{"formula": "interstitial H near the interface of HfO2/SiO2 on Si(001) (model 2)", "case": "0.6 Å into the Si from interface 4, the lower (001) face of Si against SiO2, bonded to 1 O at charge +1, bonded to 1 Hf + 1 Si at charge -1", "xc": "r²SCAN", "remark": "one site in one model; its depth differs with its charge; the same calculation in HSE06 missed its lab check", "transition level above valence band of Si (+1/-1) [eV]": 0.65}
{"formula": "near-interface V_O plus N for SiO2 on Si(001) (interface model 2)", "case": "distance from interface 1 into the Si: 0.8 Å", "xc": "TASK", "remark": "one site in one model; includes a wider rearrangement of the stack; its depth differs with its charge; the same calculation in HSE06 missed its lab check", "transition level above valence band of Si (+1/0) [eV]": 0.32, "transition level above valence band of Si (0/-1) [eV]": 0.68}